[B2GP-PLYP-D3(BJ)//ωB97X-D3(BJ)] the gas-phase dissociation AlCl2(NiPr2) → AlCl(NiPr2) + Cl (remark: not checked against measurements): bond dissociation energy (BDE) at 0 K = 5.05 eV
[r2SCAN-D4//ωB97X-D3(BJ)] bond scission in a free CH2OH molecule to form CH2 and OH, parent molecule: hydroxymethyl radical (remark: not checked against measurements): bond dissociation energy (BDE) at 0 K = 4.38 eV
[r2SCAN-D4//ωB97X-D3(BJ)] gas-phase dissociation Mo(C2Me2)(CO)4 → Mo(C2Me2)(CO)3 + CO, C2Me2: 2-butyne (remark: not checked against measurements): bond dissociation energy (BDE) at 0 K = 1.78 eV
[ωB97M-V//ωB97X-D3(BJ)] dissociation of OCH2CF3 into CF3CHO and H in the gas phase, parent molecule: 2,2,2-trifluoroethoxyl radical (remark: not checked against measurements): bond dissociation energy (BDE) at 0 K = 1.06 eV
[r2SCAN-D4//ωB97X-D3(BJ)] gas-phase dissociation PhPO3H2 → Ph + PO(OH)2, parent molecule: phenylphosphonic acid (remark: not checked against measurements): bond dissociation energy (BDE) at 0 K = 3.98 eV
[r2SCAN-D4//ωB97X-D3(BJ)] gas-phase dissociation VO(OMe)3 → V(OMe)3 + O (remark: not checked against measurements): bond dissociation energy (BDE) at 0 K = 6.81 eV
[ωB97M-V//ωB97X-D3(BJ)] the gas-phase dissociation RuBr2(CO)4 → RuBr2(CO)3 + CO (remark: not checked against measurements): bond dissociation energy (BDE) at 0 K = 1.27 eV
[ωB97M-V//ωB97X-D3(BJ)] the gas-phase dissociation InCl2Br → InCl2 + Br (remark: not checked against measurements): bond dissociation energy (BDE) at 0 K = 3.13 eV